DFT results

Q: What does r2SCAN ΔSCF on r2SCAN+rVV10 geometries give for a surface Ru atom (bonded to 6 Al and 4 Ru, and to C and W of the adsorbate; 0.1 Å above the adsorbate-free surface's top heavy atom; one of 2 alike) beside reacted W(CO)6 (split into C4O4W (on Al and Ru) and 2 × CO (on Ru)) on bare RuAl(110) surface (θ = 1.00 nm⁻²) (remark: its lab check passed, but had no case like this; other products may be lower)?
A: The Ru 3d5/2 BE shift from the substrate signal is 0.50 eV, the initial-state part of BE(Ru 3d5/2) − BE(substrate Ru 3d5/2) is 0.42 eV and the ΔBE_final(Ru 3d5/2) vs. substrate peak is 0.08 eV.